According to hybrid DFT (HSE06), a LaGaAl3(100) slab [I4mm] (6.4 Å slab) has a calculated band gap of 0.00 eV.
At the HSE12s level, K2CeCu2S4 [C2/m] shows a calculated band gap of 1.49 eV.
At the hybrid DFT (HSE06) level, GdLuTi4Ir4 [Cmmm] shows a calculated band gap of 0.00 eV.
According to hybrid DFT (HSE06), an AgZnGaTe3(010) slab [Cm] (8.7 Å slab) has a calculated band gap of 2.19 eV.
At the HISS+SOC level, Na2SrO2 [P-3m1] shows a calculated band gap of 5.12 eV.
According to hybrid DFT (HSE06), an YGa3Al2(10-10) slab [P-3m1] (3.9 Å slab) has a calculated band gap of 0.00 eV.
According to hybrid DFT (HSE06), a PoGa2Se4(100) slab [I4/m] (7.5 Å slab) has a calculated band gap of 2.22 eV.
According to hybrid DFT (HSE06), a Pt2NiCuAl6(11-20) slab [P3m1] (6.2 Å slab) has a calculated band gap of 0.00 eV.
According to r²SCAN+rVV10, the (11-20) surface of Ti2VC [P63/mmc] (4.4 Å film) has a calculated band gap of 0.00 eV.
According to HSE12s, the (010) surface of AuZn5 [P21/m] (16.0 Å film) has a calculated band gap of 0.00 eV.
According to HISS+SOC, a MgTe2(010) slab [Pnnm] (17.6 Å slab) has a calculated band gap of 1.65 eV.
According to DFT (PBEsol), Pd8Te [I4/mmm] has a calculated band gap of 0.00 eV.
At the hybrid DFT (HSE06) level, the (11-20) surface of HgSbP [P3m1] (5.8 Å film) shows a calculated band gap of 1.03 eV.
At the r²SCAN+D3(BJ) level, a sheet of BiSbS2I2 [Pmn2_1] (1 ML) (remark: doubtful: the k-points may have missed a band edge, or a crossing of bands) shows a calculated band gap of 2.03 eV.
At the hybrid DFT (HSE06) level, a CsVSe2(001) slab [C2/c] (8.0 Å slab) shows a calculated band gap of 1.73 eV.
According to mBEEF, BeHg3Te4 [Amm2] (remark: doubtful: the gap is so narrow that the bands may be crossed or inverted) has a calculated band gap of 0.05 eV.